{"compound": "the reaction Al(CH3)F2* → Al(CH3)F* + F* on Rh(111)", "method": "RPBE//rev-vdW-DF2", "remark": "this method puts whole depositions too far uphill", "reaction energy relative to isolated adsorbed species, without coadsorbate interactions [eV]": 0.98}
{"compound": "hydrogen-passivated germanium (001) surface with 2×1 periodicity", "system": "reaction H* + H* → H2(g) (recombinative desorption) at the two atoms of one dimer (Ge-H and Sn-H), 2.56 nm² cell", "method": "r²SCAN+rVV10", "remark": "not checked against measurements; the surface rearranged as it relaxed", "E_rxn to fully separated products [eV]": 1.03, "reaction energy to the adsorbed products, before desorption [eV]": 0.97, "product desorption energy [eV]": 0.06}
{"compound": "gas-phase formation of Rh(NH2NH)(PF3)2 and HCl from RhCl(PF3)2 and N2H4 by protonolysis", "method": "PBE0-D3(BJ)//ωB97X-D3(BJ)", "remark": "the same calculation in ωB97M-V missed its lab check on transition metals' reaction enthalpies", "enthalpy of reaction at 298 K [kJ mol⁻¹]": -8.2}
{"compound": "clean GaN(10-10), strained by −3.0% in its plane", "system": "reaction NH3(g) → NH2* + H* (dissociative adsorption; NH2 goes to the Ga atom and H to the N atom) at two bonded surface atoms (bare Ga and bare N), 1.24 nm² cell", "method": "r²SCAN+rVV10", "d(N–Ga) at the TS (bond formed) [Å]": 1.97, "d(H–N) at the TS (bond formed) [Å]": 1.39, "transition-state interatomic distance of the N–H bond broken in the reaction [Å]": 1.28, "minimum possible magnitude of the imaginary frequency at the saddle point [cm⁻¹]": 1403}
{"compound": "additional O atom in a-Ti35Si22N43", "system": "mean over cells", "method": "r2SCAN", "remark": "not checked against measurements; a site's energy may be too low, if the glass itself settled; a most stable site has a host atom moved to another place, and a lower one may have been missed; a learned potential made the glass", "zero-point correction to the solution energy at the most stable site (from triplet O2 gas) [eV]": 0.04, "zero-point correction to the activation energy of diffusion [eV]": -0.03}
{"compound": "atomic H adlayer on Si-terminated CoSi2(111)", "system": "1.12 nm² cell", "method": "r²SCAN+rVV10//rev-vdW-DF2", "remark": "not checked against measurements", "mean reaction energy per adsorbate for forming the adlayer from H2(g), at 21.5 nm⁻² [eV]": -0.19, "mean reaction energy per adsorbate for forming the adlayer from H2(g), at 23.3 nm⁻² [eV]": -0.13}
{"compound": "the gas-phase reaction Ru(C2H5)Cp(CO) + Si(OH)3(Si(OH)3) → Ru(Si(OH)3)2(C2H5)Cp(CO)", "system": "second reactant: a molecular model of an oxygen vacancy, which is an Si-Si bond; surface modeled: silica", "method": "PBE0-D3(BJ)//ωB97X-D3(BJ)", "remark": "not checked against measurements", "enthalpy barrier at 298 K with respect to the free reactants on the singlet potential energy surface [kJ mol⁻¹]": 64.0}
{"compound": "Si(111):H with one H per top Si", "system": "etch step (*Si)2Si(OH)2 + H2O2(g) → (*Si)Si(OH)3 + *Si(OH) (H2O2 breaking the Si-Si back bond; once the site has reacted with 1 H2O), 1.15 nm² cell", "method": "r²SCAN+rVV10", "remark": "not checked against measurements", "reaction energy with the separated reactants as the zero of energy [eV]": -4.67}
{"compound": "perovskite-type SrTiO3 in which barium replaces 3 of the strontium atoms in 4 formula units", "system": "lowest arrangement found, (110) film at 0% biaxial strain, space group Pm, pseudocubic axes a ≤ b, single domain at 0 K and fixed strain", "method": "r²SCAN+rVV10 with PBEsol's Born charges and ε∞", "remark": "this method missed its lab check; for one orientation of the dopants; the cell is polar, so this may be a frozen ferroelectric's response; omits the quantum motion that keeps real SrTiO3 non-polar", "large-signal εr (E ⊥ film plane, ±1 MV/cm)": 54.7, "induced out-of-plane polarisation at a field of 1 MV/cm, in the stiffer sense [μC cm⁻²]": 4.02, "capacitive energy density at 1 MV/cm (E ⊥ film plane, stiffer bias direction) [J/cm³]": 1.94}
{"compound": "bare W(110) surface", "system": "reaction C5H7O2* + H2 → Hacac + H* at a full inhibitor layer of acetylacetone (enol) (bound by Hacac → C5H7O2* + ½ H2; 2.7 per nm²), 1.48 nm² cell, gas at 10 Pa", "method": "transition-state theory on r²SCAN+rVV10", "remark": "this method missed its lab check on layers' densities and losses", "base-10 logarithm of the product desorption rate constant in s⁻¹ at 250 °C": -3.9, "log10 of the reactive sticking probability at 250 °C": -18.3}
{"compound": "bare Pt(111) surface relative to amorphous SiO2 with 4.1 OH nm⁻²", "system": "initial uptake of HfCl4 after the inhibitor acetylacetone (enol) (100 Pa; a layer with a one-molecule gap in each cell wherever it stays), precursor at 10 Pa", "method": "transition-state theory on rev-vdW-DF2//r²SCAN+rVV10 (no better than guessing on published processes)", "remark": "this method missed its lab check on sticking probabilities; first steps on ideal surfaces, not a film's selectivity; one patch of a glass that a learned potential made; the limits are for a further step that takes 1 s or no time; the slab has a lower form; this approach missed its lab check on selectivity; uptake on Pt(111) may be too high", "lower limit of the common logarithm of the Pt(111)-to-SiO2 uptake-rate ratio at 250 °C": -4.1, "lower limit of the common logarithm of the Pt(111)-to-SiO2 uptake-rate ratio at 350 °C": -5.4, "upper limit of the common logarithm of the uptake rate on Pt(111) divided by that on SiO2, 250 °C": 0.4, "upper limit of the common logarithm of the uptake rate on Pt(111) divided by that on SiO2, 350 °C": 1.0}
{"compound": "gas-phase dissociation Zn(iPr) → Zn + iPr", "method": "ωB97M-V//ωB97X-D3(BJ)", "remark": "not checked against measurements", "BDE at 0 K [eV]": 0.26}
{"compound": "amorphous HfO2 film surface with an areal OH density of 6.7/nm²", "system": "MoCl5 adsorbed on a full inhibitor layer of bis(dimethylamino)dimethylsilane (bound by SiMe2(NMe2)2 + H* → SiC4H12N* + C2H7N; 1.7 per nm²), 1.19 nm² cell", "method": "transition-state theory on optB88-vdW//r²SCAN+rVV10", "remark": "not checked against measurements; one patch of a glass that a learned potential made; with estimated vibrations", "activation energy for molecular desorption from the Arrhenius equation at 400 °C [eV]": 0.76, "log10 k_des (k_des in s⁻¹) for desorption of the intact molecule at 250 °C": 9.2, "log10 k_des (k_des in s⁻¹) for desorption of the intact molecule at 400 °C": 10.9, "log10 k_des (k_des in s⁻¹) for desorption of the intact molecule at 550 °C": 11.9}
{"compound": "tetragonal P4mm BaTiO3(001) ferroelectric capacitor with V(001) electrodes under short-circuit boundary conditions", "system": "16 cation planes thick, ending in TiO2 below and BaO above, bcc V strained to fit the film, abrupt single-domain model, polarized away from the top interface", "method": "PBEsol on r²SCAN+rVV10 geometries", "remark": "not checked against measurements; the electrode is strained by up to 5.9%; carriers spilled into the film in r2SCAN+rVV10, so barriers and fields reflect a pinned band edge, not the interface", "electric field in the film perpendicular to the interfaces (positive in the polarisation direction) [MV/cm]": 1.2}
{"compound": "YPdTl", "space_group": "No. 189", "system": "r2SCAN structure", "method": "r²SCAN with spin–orbit coupling + Boltzmann transport with a constant mean free path", "remark": "not checked against measurements", "orbital MR (B ⊥ I, Bλ = 100 T nm, three-axis average) [%]": 2.8, "orbital MR (B ⊥ I, Bλ = 1000 T nm, three-axis average) [%]": 65, "orbital contribution to the longitudinal magnetoresistance at Bλ = 100 T nm, averaged over x, y and z [%]": 1.0, "orbital contribution to the longitudinal magnetoresistance at Bλ = 1000 T nm, averaged over x, y and z [%]": 18}
{"compound": "process e⁻ + BBr2(SH) → BBr2⁻ + SH (DEA, gas phase)", "method": "ωB97M-V//ωB97X-D3(BJ)", "remark": "not checked against measurements", "thermochemical threshold Eth(0 K) [eV]": 2.84}